{"compound": "MoNbTe4", "space_group": "P-6m2", "system": "neutral Te-on-Mo antisite, 24-atom cell", "method": "DFT (LDA)", "remark": "doubtful", "electronic DOS in a window of about ±0.4 eV centered on the Fermi energy [states/eV per atom]": 0.695}